DFT results

* rhombohedral UO$_2$F$_2$ (uranyl fluoride) in R-3m, No. 166: r2SCAN and r2SCAN+rVV10 high-frequency dielectric constant 2.76, lattice contribution to the permittivity ε$_{latt}$ 3.97, refractive index n 1.66, double refraction 0.059, below-bandgap Fresnel reflectance 0.062, optical polarizability 6.76 Å³ per formula unit